{"compound": "(101) face of α-cristobalite SiO₂ carrying 4.9 NH₂ per nm²", "system": "etch step (*O)2SiF2 + HF(g) + H2O(g) → (*O)SiF3 + *OH + H2O(g) (HF breaking the Si-O back bond, with H2O as the proton's relay; once the site has reacted with 1 HF), supercell cross-section 1.63 nm²", "method": "r2SCAN+rVV10", "remark": "this method missed its lab check on barriers; the surface is metastable, as it has a lower form", "energy barrier from the adsorbed reactants to the transition state [eV]": 1.14, "ΔE‡ measured from the separated reactants [eV]": -0.19, "transition-state energy relative to the adsorbed products [eV]": 0.81}